First-principles data

According to RPBE, Mn at the Σ5 (210)[001] symmetric tilt grain boundary in bcc Mo (1.13 solute atoms per nm²) (remark: the same calculation in r2SCAN missed its lab check) has a strongest-binding-site segregation energy, relative to the most stable site in bulk Mo (negative if bound) of -0.66 eV.